Calculated properties

A Re_W center (site 3 of 3) in W5Al2C3 in R-3m, no. 166 (1/20 substitution) was studied in rMS-RPBEl (remark: doubtful: it includes the strain energy of another functional's geometry), where its energy of substitution equals 0.17 eV.
Within DFT-PBEsol, a Si_Ge center in La3In4Ge in I4/mcm, no. 140 (1/4 substitution) is found to have an energy of substitution of 0.44 eV.
A Sc_La center in LaY2AlO6 in Pmn21, no. 31 (1/4 substitution) was studied in DFT-r2SCAN, where its energy of substitution equals -0.57 eV.
A Ni_Pt center in Sr5Pt2Sn in Fmmm, no. 69 (1/8 substitution) was studied in DFT-HSE06, where its energy of substitution equals 2.14 eV.
A Cl_S center (site 7 of 9) in Hf3Zr2S9Se in P3m1, no. 156 (1/27 substitution) was studied in rVV10, where its energy of substitution equals -0.06 eV.
Within DFT-PBEsol, a Cu_Zn center (site 1 of 3) in Mg2Zn5O7 in Imm2, no. 44 (1/10 substitution) is found to have an energy of substitution of 2.61 eV.
Within DFT (LDA), a Pd_Zr center in ZrTe5 in Cmcm, no. 63 (1/6 substitution) (remark: doubtful: it includes the strain energy of another functional's geometry) is found to have an energy of substitution of 3.50 eV.
Within DFT-PBEsol, a P_Ge center (site 3 of 6) in SnGe5 in P-4m2, no. 115 (1/20 substitution) is found to have an energy of substitution of 0.47 eV.
Within DFT-PBEsol, a Ru_Cd center in chalcopyrite CdSnAs2 (1/8 substitution) (remark: doubtful) is found to have an energy of substitution of 1.08 eV.
Within DFT-PBEsol, a Sn_Al center in full-Heusler Co2FeAl (1/8 substitution) is found to have an energy of substitution of 1.39 eV.
Within DFT-r2SCAN, an Al_Fe center in CoFe in P-6m2, no. 187 (1/18 substitution) is found to have an energy of substitution of -0.70 eV.
A Fe_Ni center in Pt3Ni2CuAl6 in P2/m, no. 10 (1/4 substitution) was studied in DFT-r2SCAN (remark: doubtful: it includes the strain energy of another functional's geometry), where its energy of substitution equals 0.69 eV.
C substituting for B in Sc2VIr5B2 in P4/mbm (1 in 8) was studied in SevenNet-0 (machine-learned potential), where its energy of substitution equals 2.15 eV.
Al substituting for Sn in ZnSnAsSb in I212121 (1 in 8) was studied in AM05 (remark: doubtful: it includes the strain energy of another functional's geometry), where its energy of substitution equals -0.16 eV.
An Al_Ge center (site 3 of 3) in Sn3Ge3Se2Te4 in P1, no. 1 (1/6 substitution) was studied in PET-OMAD-S (machine-learned potential) (remark: doubtful: it includes the strain energy of another functional's geometry), where its energy of substitution equals -0.23 eV.
Within DFT (LDA), a Zn_In center (next to 3 As and 1 P) in In4Ga3P3As4 in Cm, no. 8 (1/12 substitution) (remark: doubtful: it includes the strain energy of another functional's geometry) is found to have an energy of substitution of 0.26 eV.